Simulation summary

- ordered Mg0.2Cd0.6Hg0.2Se0.2Te0.8 (Cm): MACE-MPA-0+D3(BJ) (machine-learned potential) transverse sound velocity vt of the polycrystalline aggregate 1.422 km s⁻¹, Debye temperature from elastic constants 147.8 K
- Mo3BaTe3 (P63/m): DFT-r2SCAN bulk modulus B0 51 GPa
- ordered InSbS1.5Te1.5 (Pm): SevenNet-0 (machine-learned potential) (remark: doubtful: it includes the strain energy of another functional's geometry) formation energy -0.28 eV atom⁻¹
- Ga6Se5S, tellurium substitutional on selenium (TeSe) (site 4 of 5) in a sheet, sublattice concentration 1/15: DFT-PBEsol (remark: doubtful) ionization energy 5.90 eV
- rock-salt ScSe (Fm-3m): DFT (LDA) (remark: doubtful: it includes the strain energy of another functional's geometry) formation energy -1.76 eV atom⁻¹
- Ni2Rh4Ti2B (I4/mmm): rev-vdW-DF2 D(E) averaged from about 0.4 eV below to about 0.4 eV above EF 0.567 states/eV per atom
- W3Mo2S7Se3 (Cm): r2SCAN+D3(BJ) length of lattice vector a 24.00 Å, length of lattice vector b 3.209 Å, cell length c 7.305 Å
- InYSe3 (P21/m): DFT-r2SCAN hole effective mass (harmonic mean over directions) 0.523 mₑ
- Ni3MnSe4 (P-43m): DFT-PBEsol formation energy -0.37 eV atom⁻¹
- ZrPdIn2 (P4/mmm): DFT-HSE06 D(E) averaged from about 0.2 eV below to about 0.2 eV above EF 0.330 states/eV per atom, mean Fermi speed 7.478 10⁵ m/s
- NiAu2, (001) film, about 13 Å thick: DFT (LDA) D(E) averaged from about 0.2 eV below to about 0.2 eV above EF 0.935 states/eV per atom, spin polarization around the Fermi energy -35.52 %, highest spin magnetic moment among all atomic sites 0.254 μ_B
- GaPdY2 (Fm-3m), (110)-oriented surface, 12.4 Å thick: DFT-PBEsol D(E) averaged from about 0.2 eV below to about 0.2 eV above EF 0.772 states/eV per atom